Simulation summary

hydroxylated α-Al2O3(0001) (15.3 bridging OH nm⁻²), reaction O-H* + BEt3 → O-BEt2* + C2H6 (first ligand exchange), calculated in a cell of 1.37 square nanometers by r2SCAN+rVV10 (remark: other bonds change too; charges from the smooth valence density) -> Bader charge of the reacting H atom at the transition state 0.55 e, Bader charge of the reacting B atom at the transition state 1.97 e, Bader charge of the reacting C atom at the transition state -0.46 e